Fe$_{4}$Mn (C2/m)
functional: optB88-vdW
magnetic moment: 1.84 μB per atom

MnSn$_{2}$Te$_{4}$ (C2/m), magnetic ordering: UUD
functional: DFT-LDA
magnetic moment: 0.16 μB per atom

Fe2Ga2O5 (P-3m1), spins ferromagnetic
functional: r²SCAN+rVV10
magnetic moment: 0.91 μB per atom

Ni$_{9}$Co$_{2}$Fe (P4/mmm), under 2 GPa pressure
functional: r2SCAN meta-GGA
magnetic moment: 1.14 μB per atom

VAg$_{3}$Sc$_{3}$S$_{8}$ (R$\bar{3}$m), lattice fixed to that of Sc$_{3}$Ag$_{3}$VSe$_{8}$
functional: DFT (PBEsol)
magnetic moment: 0.07 μB per atom

Co$_{4}$Fe$_{4}$N (I4/mmm), [110], [001] shear strain component = +2.4%
functional: DFT-LDA
magnetic moment: 1.68 μB per atom

UGeSe (I4/mmm), +0.5% strain applied along the [001] axis
functional: PBEsol+SOC
remark: doubtful
magnetic moment: 0.43 μB per atom

Ir$_{5}$FeV$_{4}$ (P4/mmm)
functional: DFT-LDA
remark: doubtful: the run may have ended in a false, metastable or unconverged electronic or spin state
magnetic moment: 0.00 μB per atom